DFT results

crystal; symmetry; system; method; remark; result
Ta2W3MoN6; P3m1, No. 156; (11-20) in-plane biaxial strain of +3%; PBE; -; "density of states within about 0.4 eV of the Fermi energy 0.621 states/eV per atom; E_strained − E_unstrained 26.81 meV/atom; mean in-plane stress (negative in compression) 12.31 GPa"
Ti4S2Se3Te3; P3m1, No. 156; -; r2SCAN+rVV10; -; density of states within about 0.4 eV of the Fermi energy 0.503 states/eV per atom
Ni7AuIn4; P-6m2, No. 187; external pressure of 16 GPa; LDA (VWN); -; density of states within about 0.4 eV of the Fermi energy 0.589 states/eV per atom
WTi3O8; P2/m, No. 10; -; LDA (VWN); doubtful; density of states within about 0.4 eV of the Fermi energy 0.395 states/eV per atom